Simulation summary

At the r²SCAN+rVV10 level, RhCo3Ni [Imm2] (remark: doubtful: it includes the strain energy of another functional's geometry) shows a RhCo$_4$–RhNi$_4$ mixing energy (Immm endmembers as reference) of 0.255 meV atom⁻¹.